DFT results

| Crystal | Symmetry | System | Functional | Remark | Result |
|---|---|---|---|---|---|
| CuPt6Fe | Fm-3m, #225 | neutral iron-on-copper antisite defect, calculated in a cell of 32 atoms | DFT (PBEsol) | not the ground state | density of states within about 0.4 eV of the Fermi energy 0.916 states/eV per atom; spin polarization near the Fermi level -19.42 %; largest local spin magnetic moment μ_spin 3.283 μ_B |
| NbAuS3 | P2_1/m, #11 | sheet, 2 ML | HSE06+D3 | - | valence band maximum below the vacuum level 6.00 eV |
| PbCs2Cl2At2(100) slab | I4/mmm, #139 | 8.5 Å thick film | HSEsol | - | calculated electronic band gap 2.94 eV |
| AuIrTi4 | P4/mmm, #123 | copper-for-iridium substitution, substitution level 1/4 | AM05 | doubtful: it includes the strain energy of another functional's geometry | substitutional energy 1.65 eV |